In2O3 (amorphous), O atom (bonded to 3 In; 2.86 Å from the defect) at interstitial H (charge -1; as H on metal; nearest metals In at 1.9 Å, In at 1.9 Å, In at 2.6 Å, In at 2.6 Å and In at 3.8 Å) by LAK on r2SCAN geometries (remark: such values missed their lab check; a learned potential made the glass; usually not the lowest form at this charge) → ¹⁷O QCC (C_Q) 4.70 MHz
amorphous In-Ga-Zn oxide (In:Ga:Zn = 5:1:3), O atom (bonded to 2 In, 1 Ga and 1 Zn at 1.95 to 2.32 Å), defect-free, quenched sample 1 by LAK on r2SCAN geometries (remark: such values missed their lab check; a learned potential made the glass) → ¹⁷O QCC (C_Q) 1.28 MHz
amorphous InGaZnO4 (cooled at 270 K/ps), O atom (bonded to 2 In and 1 Zn; to 2 In and 2 Zn without the defect; 3.62 Å from the defect) at interstitial H (charge +1; as a hydroxyl; nearest metals Zn at 2.4 Å, Zn at 2.6 Å, In at 2.7 Å, Ga at 3.0 Å and In at 3.0 Å) by LAK on r2SCAN geometries (remark: such values missed their lab check; a learned potential made the glass; includes a lasting rearrangement of the glass) → ¹⁷O QCC (C_Q) 4.72 MHz
amorphous In-Ga-Zn oxide (In:Ga:Zn = 1:2:1), O atom (bonded to 2 In, 1 Ga and 1 Zn; 2.85 Å from the defect) at an O vacancy (charge 0; the missing O was bonded to 1 In, 2 Ga and 1 Zn; nearest metals Ga at 1.6 Å, In at 1.7 Å, Ga at 2.5 Å, Zn at 2.6 Å and In at 3.8 Å) by r²SCAN (remark: such values missed their lab check; a learned potential made the glass) → ¹⁷O QCC (C_Q) -3.84 MHz, electric field gradient asymmetry parameter 0.54